- HfPd₆Zn₅ (Cmmm), neutral Hf-on-Zn antisite defect (Hf_{Zn}) (site 1 of 3), supercell of 36 atoms: HSEsol mean density of states in a window of roughly ±0.4 eV centred on E_F 0.317 states/eV per atom
- Mo₃Zn (Pm-3n): HSE12s mean density of states in a window of roughly ±0.4 eV centred on E_F 0.542 states/eV per atom
- ScTa6Nb2 (Immm): r2SCAN+D3(BJ)+SOC mean density of states in a window of roughly ±0.4 eV centred on E_F 1.313 states/eV per atom
- CaLa₅ (P4/mmm), Zr incorporated on the Ca sublattice (Zr_{Ca}), 1 out of 4: r2SCAN mean density of states in a window of roughly ±0.4 eV centred on E_F 1.422 states/eV per atom
- WMo11 (Immm): HSEsol mean density of states in a window of roughly ±0.4 eV centred on E_F 0.446 states/eV per atom
- Ag9Al2Sn (P4/mmm), neutral Ag vacancy (site 1 of 4), 24-atom cell: r2SCAN mean density of states in a window of roughly ±0.4 eV centred on E_F 0.316 states/eV per atom
- In₃Ga₃N₄As₂ (Cm), neutral vacancy on the In sublattice (V_{In}) (next to 1 As and 3 N), supercell of 36 atoms: HSE06 mean density of states in a window of roughly ±0.4 eV centred on E_F 0.061 states/eV per atom
- Ca₂PdIn (P4/mmm), Hg incorporated on the In sublattice (Hg_{In}), 1 out of 8: r2SCAN+SOC mean density of states in a window of roughly ±0.4 eV centred on E_F 0.482 states/eV per atom
- Mg₂LaPt₂ (I4/mmm), Au incorporated on the Pt sublattice (Au_{Pt}), 1 out of 10: r2SCAN+rVV10 mean density of states in a window of roughly ±0.4 eV centred on E_F 0.456 states/eV per atom
- Sc₂AgGa (P4/mmm): GAM mean density of states in a window of roughly ±0.4 eV centred on E_F 0.845 states/eV per atom
- YCo5 (P6/mmm), Ni substituting for Co (6-fold site), 10% Ni: r2SCAN mean density of states in a window of roughly ±0.4 eV centred on E_F 1.001 states/eV per atom, spin polarisation of the electronic states near the Fermi level -71.48 %, total spin moment per cell 14.65 Bohr magnetons, maximum local spin moment 1.854 Bohr magnetons
- TiMo₃Al₁₂ (Cm), W incorporated on the Mo sublattice (W_{Mo}) (site 1 of 3), 1 out of 6: HISS+SOC (remark: doubtful: the average over energy may be far from the value at the Fermi level itself, and can even change the other way) mean density of states in a window of roughly ±0.4 eV centred on E_F 0.275 states/eV per atom
- La₃Pt₄Zn₄ (C2/m), neutral vacancy on the La sublattice (V_{La}) (12-fold site), supercell of 33 atoms: HSE06 mean density of states in a window of roughly ±0.4 eV centred on E_F 0.404 states/eV per atom
- Co₃CuS₈ (R-3), Te incorporated on the S sublattice (Te_{S}) (next to 3 Co and 1 S), 1 out of 16: rev-vdW-DF2 mean density of states in a window of roughly ±0.4 eV centred on E_F 0.576 states/eV per atom
- ZrTiCu2Si4 (P4mm), neutral Zr vacancy, 32-atom cell: HSE06 mean density of states in a window of roughly ±0.4 eV centred on E_F 0.317 states/eV per atom
- HfZr₆In (P-6m2), neutral vacancy on the Zr sublattice (V_{Zr}) (site 2 of 2), supercell of 24 atoms: SOGGA mean density of states in a window of roughly ±0.4 eV centred on E_F 1.142 states/eV per atom
- Ti₃WAl₂C₂ (P3m1), Zr incorporated on the Ti sublattice (Zr_{Ti}) (site 2 of 3), 1 out of 12: HSE06 mean density of states in a window of roughly ±0.4 eV centred on E_F 0.274 states/eV per atom
- SnSi₅C₂Ge₄ (P1), neutral Sn-on-Ge antisite defect (Sn_{Ge}) (site 2 of 4), supercell of 24 atoms: HSE06 (remark: doubtful: the cells may differ in a second way, such as a distortion that only some of them made, so their differences needn't come from the stated change) mean density of states in a window of roughly ±0.4 eV centred on E_F 0.161 states/eV per atom
- Zr₃Mo₃N₄ (R32), W incorporated on the Zr sublattice (W_{Zr}), 1 out of 12: HSE03 mean density of states in a window of roughly ±0.4 eV centred on E_F 0.431 states/eV per atom
- VB₂ (P-3m1), Te incorporated on the B sublattice (Te_{B}), 1 out of 36: PBEsol mean density of states in a window of roughly ±0.4 eV centred on E_F 0.465 states/eV per atom
- NiAs-type AlAs (P63/mmc), B substituting for Al, 1 in 18: BEEF-vdW mean density of states in a window of roughly ±0.4 eV centred on E_F 0.230 states/eV per atom
- CaNi₄AsP₂ (P4/mmm), Sb incorporated on the P sublattice (Sb_{P}), 1 out of 8: PBEsol mean density of states in a window of roughly ±0.4 eV centred on E_F 0.573 states/eV per atom
- CaMg₃Zn₈ (Cm), Al incorporated on the Mg sublattice (Al_{Mg}) (next to 3 Ca, 1 Mg and 12 Zn), 1 out of 9: PBEsol mean density of states in a window of roughly ±0.4 eV centred on E_F 0.306 states/eV per atom
- Sc₃FeGa₃Sn₂ (P-62m): r2SCAN mean density of states in a window of roughly ±0.4 eV centred on E_F 0.342 states/eV per atom